First-principles data

Task: estimate the LAK on r2SCAN geometries result for an O atom (bonded to 2 In and 1 Ga; 2.86 Å from the defect) at interstitial H (charge -1; as a hydroxyl; nearest metals In at 2.6 Å, In at 2.6 Å, Ga at 2.7 Å, Ga at 2.8 Å and In at 2.8 Å) in low-density amorphous InGaZnO4 (5.24 g/cm³) (remark: such values missed their lab check; a learned potential made the glass; metals trap two of the electrons, and in HSE06 such forms are almost never as stable as charge +1).
Answer: nuclear quadrupole coupling constant C_Q of ¹⁷O 3.73 MHz

Task: estimate the r2SCAN meta-GGA result for an O atom (bonded to 2 In, 1 Ga and 1 Zn; to 3 In and 1 Ga without the defect; 2.42 Å from the defect) at an O vacancy (charge +2; the missing O was bonded to 2 In and 2 Ga; nearest metals Ga at 2.2 Å, In at 2.3 Å, In at 2.5 Å, Ga at 2.8 Å and Zn at 3.3 Å) in amorphous In-Ga-Zn oxide (In:Ga:Zn = 4:1:1) (remark: such values missed their lab check; a learned potential made the glass; includes a lasting rearrangement of the glass).
Answer: nuclear quadrupole coupling constant C_Q of ¹⁷O 2.60 MHz and quadrupolar asymmetry 0.40